Computed values

Formula  Space group  Method  Principal EFG component V_zz at the Au site [×10²¹ V/m²]  η_Q(Au)  Modulus of the gold nuclear quadrupole coupling e²Qq/h [MHz]  Maximum gold nuclear quadrupole resonance (NQR) frequency [MHz]  η_Q(Sb)
La2AuSb  Cmcm, #63  r²SCAN+rVV10  19.3  0.19  256  129  0.36